crystal  space group  system  theory  remark  result
Hf$_{2}$GeB$_{2}$  P-6m2  -  r²SCAN  -  E$_{f}$ -0.85 eV/atom
Mg$_{4}$As$_{2}$Te  R-3m  -  r²SCAN  -  density 3.26 g cm⁻³; energy relative to competing phases 167 meV atom⁻¹; cohesive energy 2.82 eV/atom
Zr$_{2}$GeSeS$_{4}$  P3m1  -  HSE  -  computed smallest direct gap 1.54 eV; computed band gap in the presence of spin-orbit coupling 0.92 eV; density 3.59 g cm⁻³; energy relative to competing phases 20 meV atom⁻¹
RhNb$_{2}$O$_{6}$  P4$_{2}$/mnm  (100)-oriented surface  r²SCAN  -  E$_{vac}$ − E$_{F}$ 5.47 eV
HgZnGa$_{3}$As$_{3}$Se$_{2}$  R3m  -  r²SCAN+rVV10  -  density 6.04 g cm⁻³; energy relative to competing phases 30 meV atom⁻¹; cohesive energy 3.07 eV/atom
ordered RuTe$_{0.5}$S$_{1.5}$  R3  (11-20)-oriented surface  r²SCAN+rVV10  may be polar  surface energy 1.54 J m-2
Na$_{2}$LuBiTe$_{4}$  P2/m  interstitial H atom  r²SCAN+rVV10  -  H–host binding energy for a single guest atom -1.67 eV; volume occupied by a single inserted H atom 13.3 Å³; total magnetic moment of the cell with one extra H atom relative to the pristine cell 1 μ_B
Na4Sn3GeP4  P3m1  (0001) surface  r²SCAN+rVV10  may be polar  surface energy 0.79 J m-2
Pt$_{8}$Ag  P-31m  (10-10)-oriented surface  r²SCAN  -  surface energy 1.80 J m-2
La$_{5}$ON$_{4}$  I4/m  -  r²SCAN+rVV10  -  B$_{0}$ 136 GPa
ordered AlSb$_{0.375}$As$_{0.625}$  P-42m  -  r²SCAN+rVV10  -  shear modulus G 39 GPa; tensile modulus 98 GPa
Ti$_{2}$Mo$_{2}$GeC$_{3}$  P6$_{3}$/mmc  -  r²SCAN  -  E$_{f}$ -0.56 eV/atom